DFT results

Q: What does PET-OMat-S (machine-learned potential) give for trigonal Cu-Ga-Al compound Cu2Ga2Al (P-3m1)?
A: The enthalpy of formation is -0.1 eV per atom.

Task: estimate the DFT-PBEsol result for monoclinic O6 Se2 Sn1 (P21/c) (-2.4% isotropic strain within the (100) plane).
Answer: lowest optical phonon frequency at Γ (imaginary shown as negative) 35.02 cm-1

Q: What does PET-OMAD-S (machine-learned potential) give for monoclinic PdAlTe4 (palladium aluminum telluride) (C2/m) (-2.4% isotropic strain within the (001) plane)?
A: The strain energy is 10.04 meV/atom and the mean biaxial stress (tension positive) is -2.864 GPa.

Task: estimate the LDA (VWN) result for monoclinic LaAuS2 (lanthanum gold sulfide) (C2/m).
Answer: calculated minimum direct band gap 1.472 eV

Task: estimate the r²SCAN0 result for triclinic Bi1 Br3 Cl3 Hg1 K1 (P1).
Answer: calculated minimum direct band gap 4.902 eV

Q: What does DFT (LDA) give for trigonal Ta-Nb-Mo compound TaNbMo4 (P-3m1)?
A: The near-Fermi-level density of states (DOS, window half-width ≈ 0.2 eV) is 0.472 states/eV per atom.

Task: estimate the rVV10 result for monoclinic Mg2Bi3As (magnesium bismuth arsenide) (C2) (remark: doubtful: the gap is so narrow that the bands may be crossed or inverted).
Answer: calculated band gap 0.1 eV

Q: What does DFT (r2SCAN) give for trigonal C4 Ge1 Hf2 Ti1 (P3m1)?
A: The average volume per atom is 14 Å3/atom.